Computed values

With rev-vdW-DF2, we obtain for HCOOH adsorbed on a Ru(0001) slab already carrying 1.3 chd per nm² (1.59 nm² cell, chd: 1,3-cyclohexadiene) (remark: the search may have missed a lower arrangement of the layer) a d(O_ads–Ru_surf), shortest of 2.20 Å, a longest O-C bond length in the adsorbate of 1.31 Å, an adsorbate C–H bond length of 1.10 Å and an adsorbate O–H bond length of 1.04 Å.